Calculated properties

According to PBE, B5P4Sb (space group Imm2) has a density of 3.863 g/cc, a mean nearest-neighbour distance of 1.987 Å, an a-axis length of 3.311 Å, a unit-cell parameter b of 16.59 Å, a cell length c of 4.692 Å and an average distance from the B site to its 4 nearest neighbors of 2.035 Å. At the PBEsol level, ordered ScGa0.5Al0.5O3 (space group P-6m2) shows a harmonic average of the effective mass of holes over crystal directions of 1.119 mₑ, a VRH shear modulus G of 94.69 GPa, a Hill-averaged Young's modulus of 245.4 GPa, a stiffness matrix element C11 of 316.5 GPa and a stiffness matrix element C12 of 152.7 GPa. According to PBE, ordered Ba0.5Sr0.5HfO3 (space group P4/nbm) (remark: doubtful) has a harmonic average of the effective mass of holes over crystal directions of 2.004 mₑ. At the rVV10 level, ordered TiTa0.5Nb0.5N2 (space group Pmm2) shows a N(E) within ~0.2 eV of EF of 0.424 states/eV per atom. At the PBE level, Co3Pt3Ni2 (space group R3m) shows an a-axis length of 2.667 Å, a cell length c of 50.95 Å, a density of 13.96 g/cc and a mean nearest-neighbour distance of 2.552 Å. According to LDA, C3Ta2V (space group C2/c) (+1.12% shear deformation between [100] and [010]) has a N(E) within ~0.4 eV of EF of 0.444 states/eV per atom. According to MACE-MPA-0 (machine-learned potential), Ga5N2P2As (space group Cm) has an incompressibility of 68 GPa. At the r²SCAN level, PbS2Sn (space group P4/mmm) shows a density of 6.314 g/cc, a mean nearest-neighbour distance of 2.949 Å, an a-axis length of 4.170 Å, a cell length c of 5.897 Å and an average distance from the Pb site to its 6 nearest neighbors of 2.949 Å. Experiment gives PbS2Sn (teallite, Pnma) a density of 6.57 g/cm³ (calculated from X-ray cell). According to PBEsol, FeMnNiPt (space group Pmmm) (biaxial ε∥ = -0.8%, (001) plane) has a magnetization M of 0.00 μB/atom. According to LDA, Sn5C4Ge (space group Imm2) has an E_f of 0.81 eV atom⁻¹. At the PBEsol level, D019 Mg3Sn shows a min. optical phonon freq. at Γ (imag. as negative) of 78.40 cm-1. According to PBE, Pb3SSe2 (space group Immm) (+1.2% biaxial strain in the (001) plane) has an a-axis length of 4.396 Å, a unit-cell parameter b of 6.230 Å, a cell length c of 12.93 Å, a density of 7.610 g/cc, a mean nearest-neighbour distance of 3.058 Å and a shortest center-to-vertex distance in the S coordination polyhedron of 3.022 Å.